Computed values

| compound | symmetry | case | functional | remark | result |
|---|---|---|---|---|---|
| La5Ag4Cd | P4/mmm | +2% biaxial strain in the (001) plane | MACE-MPA-0 (machine-learned potential) | - | volume 29.0 Å³/atom |
| WNiCu | Cmmm | - | DFT-PBEsol | - | formation energy 0.24 eV/atom |
| SnPtS4 | P-4m2 | +1% uniaxial strain along [001] | r2SCANh | - | calculated band gap 2.24 eV |
| MgPd5Hg2 | I4/mmm | - | DFT (LDA) | doubtful: it includes the strain energy of another functional's geometry | formation energy -0.36 eV/atom |
| Al5Zn | Pmma | - | DFT-PBEsol | - | calculated band gap 0.00 eV |
| BaCe4Y4 | I4/mmm | - | MS1 | doubtful: it includes the strain energy of another functional's geometry | formation energy 0.25 eV/atom |
| Ta2Au | C2/m | - | r2SCAN+rVV10 | - | calculated band gap 0.00 eV |
| Zr4ZnC2Bi | P-6m2 | -1% biaxial strain in the (10-10) plane | MACE-MPA-0 (machine-learned potential) | - | volume 17.7 Å³/atom |